First-principles data

[HSE06 ΔSCF] SiO2 on Si0.75Ge0.25(001) pseudomorphic to Si, Si atom (bonded to 1 H at 1.46 Å, 1 O at 1.64 Å and 2 Si at 2.33 to 2.35 Å; 0.7 Å into the Si0.75Ge0.25 from the interface) in a stack (remark: atoms' shifts narrowly missed their lab check; one small model of the interface; the alloy is an ordered stand-in; the frozen core made Si's shifts 12% too large in test molecules): core-level Si 2p binding-energy shift (relative to the mean line inside the Si0.75Ge0.25) = 0.91 eV
[HSE06 ΔSCF on r²SCAN geometries] diamond cubic Si, Sn_Si–Si_i center, charge +2, atom: Si with 9 Si at 2.47 to 2.83 Å and 1 Sn at 2.84 Å, part of the defect (remark: such values missed their lab check; one k-point can split like atoms by about 0.3 eV; the frozen core may make Si's shifts 10 to 20% too large): core-level Si 2p binding-energy shift (relative to the perfect crystal) = 2.08 eV
[r²SCAN ΔSCF on HSE06 geometries] interface model of orthorhombic Hf0.5Zr0.5O2(100) on a-SiO2, Si atom (bonded to 3 O at 1.64 to 1.73 Å and 1 Hf at 2.83 Å; 1.3 Å from the defect's centre; 0.4 Å into the amorphous SiO2 from the interface) at an O vacancy (charge -1; spin moment 1 μB; 0.3 Å into the orthorhombic Hf0.5Zr0.5O2 from the interface) in a stack (remark: atoms' shifts narrowly missed their lab check; one small model of the interface; the alloy is an ordered stand-in; the mean of any spin-split line; the frozen core made Si's shifts 12% too large in test molecules): core-level Si 2p binding-energy shift (relative to the same atom without the defect) = -1.83 eV
[r²SCAN ΔSCF] beta-Si3N4 in P63/m, vacancy of N next to a vacancy of Si, charge -3, on the N site with 3 Si at 1.73 Å, atom: Si with 4 N at 1.61 to 1.79 Å, 2.8 Å from the defect (remark: such values missed their lab check; the frozen core may make Si's shifts 10 to 20% too large): core-level Si 2p binding-energy shift (relative to the perfect crystal) = -2.40 eV, initial-state part of the Si 2p shift (relative to the perfect crystal) = -2.38 eV, final-state (screening) part of the Si 2p shift (relative to the perfect crystal) = -0.02 eV
[r²SCAN ΔSCF] 4H-SiC in P63mc, As on Si's site next to a vacancy of C, 4H polytype, charge +1, on the C site with 4 Si at 1.88 to 1.90 Å and the Si site with 4 C at 1.89 to 1.90 Å, atom: Si with 3 C at 1.85 to 1.89 Å, 1.9 Å from the defect (remark: such values missed their lab check; the frozen core may make Si's shifts 10 to 20% too large): core-level Si 2p binding-energy shift (relative to the same site in the perfect crystal) = 0.22 eV, core-level Si 2p binding-energy shift (relative to the mean over Si's sites in the perfect crystal) = 0.20 eV, initial-state part of the Si 2p shift (relative to the same site in the perfect crystal) = 0.89 eV, final-state (screening) part of the Si 2p shift (relative to the same site in the perfect crystal) = -0.67 eV
[HSE06 ΔSCF] SiO2-on-silicon system with (001) substrate orientation, Si atom (bonded to 3 O at 1.64 to 1.66 Å and 1 Si at 2.32 Å; 1.4 Å from the defect's centre; 4.1 Å into the amorphous SiO2 from the interface) at an O vacancy (charge 0; 5.3 Å into the amorphous SiO2 from the interface) in a stack (remark: atoms' shifts narrowly missed their lab check; one small model of the interface; the frozen core made Si's shifts 12% too large in test molecules): core-level Si 2p binding-energy shift (relative to the same atom without the defect) = -0.69 eV
[LAK ΔSCF on r²SCAN geometries] W(110)/a-SiO2/W(110) (+1.8 O/nm²), Si atom (bonded to 3 O at 1.66 to 1.78 Å and 1 W at 2.56 Å; 2.2 Å into the amorphous SiO2 from the electrode's outer plane) in a stack (remark: atoms' shifts narrowly missed their lab check; one small model of the interface; the stack has a lower, rebuilt form; the shift's zero is unsure by a few tenths of an eV; the frozen core made Si's shifts 12% too large in test molecules): core-level Si 2p binding-energy shift (relative to the mean line 3 to 5.5 Å from the metal in the amorphous SiO2) = -2.15 eV
[r²SCAN ΔSCF on HSE06 geometries] Al-doped HfO2/SiO2 on Si(001), Si atom (bonded to 1 H at 1.48 Å and 3 Si at 2.33 to 2.38 Å; 0.6 Å into the Si from the Si/SiO2 interface at the channel's lower face) in a stack (remark: atoms' shifts narrowly missed their lab check; one small model of the interface; the frozen core made Si's shifts 12% too large in test molecules): core-level Si 2p binding-energy shift (relative to the mean line inside the Si) = -0.04 eV
[HSE06 ΔSCF on r²SCAN geometries] zinc-blende SiGe in F-43m, F_i center, an ordered alloy, charge -1, atom: Si with 4 Ge at 2.39 to 2.42 Å and 1 F at 2.52 Å, 2.5 Å from the defect (remark: such values missed their lab check; one k-point can split like atoms by about 0.3 eV; the frozen core may make Si's shifts 10 to 20% too large): core-level Si 2p binding-energy shift (relative to the perfect crystal) = -0.32 eV
[HSE06 ΔSCF on r²SCAN geometries] low quartz (SiO2), O_i center, charge -2, atom: Si with 5 O at 1.67 to 1.76 Å and 1 Si at 2.58 Å, 1.7 Å from the defect (remark: such values missed their lab check; the frozen core may make Si's shifts 10 to 20% too large): core-level Si 2p binding-energy shift (relative to the perfect crystal) = -3.08 eV
[HSE06 ΔSCF] SiO2 on 4H-SiC(11-20), Si atom (bonded to 4 C at 1.83 to 1.88 Å; 2.6 Å from the defect's centre; 5.1 Å into the 4H-SiC from the interface) at interstitial C (charge +1; spin moment 1 μB; 7.3 Å into the 4H-SiC from the interface) in a stack (remark: atoms' shifts narrowly missed their lab check; one small model of the interface; the mean of any spin-split line; the frozen core made Si's shifts 12% too large in test molecules): core-level Si 2p binding-energy shift (relative to the mean line inside the 4H-SiC without the defect) = 0.48 eV
[HSE06 ΔSCF on r²SCAN geometries] sinoite (Si2N2O), O_N–O_N center, charge -2, atom: Si with 2 O at 1.63 to 1.67 Å, 1 N at 1.74 Å and 1 Si at 2.25 Å, 1.4 Å from the defect (remark: such values missed their lab check; the frozen core may make Si's shifts 10 to 20% too large): core-level Si 2p binding-energy shift (relative to the perfect crystal) = -2.59 eV
[HSE06 ΔSCF] Hf0.5Zr0.5O2/SiO2 on a (001)-oriented silicon substrate, Si atom (bonded to 4 O at 1.60 to 1.63 Å; 2.5 Å into the amorphous SiO2 from the SiO2/Hf0.5Zr0.5O2 interface nearest the channel's upper face) in a stack (remark: atoms' shifts narrowly missed their lab check; one small model of the interface; the frozen core made Si's shifts 12% too large in test molecules; includes this model's interface dipole): core-level Si 2p binding-energy shift (relative to the mean line inside the Si) = 3.58 eV
[PBEsol ΔSCF on r²SCAN geometries] monoclinic InGaZnO4 (indium gallium zinc oxide) in P2/m, Li_Zn–Si_Ga center, Ga and Zn ordered in rows, charge 0, atom: Si with 4 O at 1.64 to 1.68 Å, part of the defect (remark: such values missed their lab check; the frozen core may make Si's shifts 10 to 20% too large): core-level Si 2p binding-energy shift (relative to Si on Ga's site at charge +1) = -0.40 eV
[r²SCAN ΔSCF on HSE06 geometries] HfO2/SiO2 gate stack on Si0.75Ge0.25(001) biaxially strained to Si, Si atom (bonded to 4 Si at 2.38 to 2.39 Å; 1.6 Å into the Si0.75Ge0.25 from the Si0.75Ge0.25/SiO2 interface at the channel's lower face) in a stack (remark: atoms' shifts narrowly missed their lab check; one small model of the interface; the alloy is an ordered stand-in; the frozen core made Si's shifts 12% too large in test molecules): core-level Si 2p binding-energy shift (relative to the mean line inside the Si0.75Ge0.25) = -0.11 eV
[r²SCAN ΔSCF on HSE06 geometries] slab of GaN with Si3N4-covered polar faces, Si atom (bonded to 3 N at 1.73 to 2.10 Å and 1 Ga at 2.52 Å; 2.5 Å from the defect's centre; 1.7 Å into the amorphous Si3N4 from the interface at the Ga face (0001) of GaN) at a Ga dangling bond (backed by three N) (charge -1; 0.5 Å into the GaN from the interface at the Ga face (0001) of GaN) in a stack (remark: atoms' shifts narrowly missed their lab check; one small model of the interface; the defect has rebonded away from its first site; the frozen core made Si's shifts 12% too large in test molecules): core-level Si 2p binding-energy shift (relative to the mean line inside the amorphous Si3N4 without the defect) = -0.93 eV